Simulation summary

ωB97M-V//ωB97X-D3(BJ) run on the gas-phase dissociative ionization e⁻ + WCl2Br3 → WClBr3⁺ + Cl + 2 e⁻ (remark: not checked against measurements) finished: thermochemical threshold at 0 K = 10.62 eV
r2SCAN-D4//ωB97X-D3(BJ) run on gas-phase electron-impact dissociative ionization WF₂(NH₂) + e⁻ → NH₂⁺ + WF₂ + 2e⁻ (remark: not checked against measurements; a ground state's spin is unsure) finished: thermochemical threshold at 0 K = 15.23 eV
CCSD(T)//ωB97X-D3(BJ) run on the gas-phase dissociative electron attachment e⁻ + MoSCl3 → MoSCl2⁻ + Cl (remark: not checked against measurements; some of this molecule's thresholds have a large triples correction) finished: thermochemical threshold at 0 K = 0.92 eV
PBE0-D3(BJ)//ωB97X-D3(BJ) run on gas-phase DEA reaction CH₃CF₃ + e⁻ → CH₃CF₂⁻ + F, parent molecule: 1,1,1-trifluoroethane (remark: not checked against measurements) finished: thermochemical threshold at 0 K = 4.80 eV
B2GP-PLYP-D3(BJ)//ωB97X-D3(BJ) run on the gas-phase dissociative ionization e⁻ + nPrNH2 → CH3CH2CHNH2 + H⁺ + 2 e⁻, parent molecule: propylamine (remark: this method's mean absolute error is over its lab check's limit) finished: thermochemical threshold at 0 K = 17.35 eV
CCSD(T)//ωB97X-D3(BJ) run on gas-phase electron-impact dissociative ionization B(SiH₃)₃ + e⁻ → SiH₃⁺ + B(SiH₃)₂ + 2e⁻ (remark: not checked against measurements) finished: thermochemical threshold at 0 K = 11.56 eV
CCSD(T)//ωB97X-D3(BJ) run on the gas-phase dissociative ionization e⁻ + Nb(OH) → Nb + OH⁺ + 2 e⁻ (remark: not checked against measurements) finished: thermochemical threshold at 0 K = 17.71 eV
B2GP-PLYP-D3(BJ)//ωB97X-D3(BJ) run on dissociative electron attachment to gas-phase SiHCl₂I yielding I⁻ and SiHCl₂ (remark: not checked against measurements) finished: thermochemical threshold at 0 K = 0.21 eV